First-principles data

[PBEsol] TaNb2Si2 (P4/mbm, #127): calculated VBM–CBM gap = 0.00 eV
[r²SCAN+rVV10] ordered GeS1.5Se0.5, freestanding sheet: calculated VBM–CBM gap = 0.38 eV